Calculations on wurtzite AlN co-doped with Li (4.17% of cation sites) and Ti (8.33% of cation sites) (no applied stress, one SQS realization with cell contents Al42Ti4Li2N48) with r2SCAN+rVV10 (remark: not checked against measurements) yield a cell parameter a of 3.128 Å and a lattice constant c of 4.975 Å.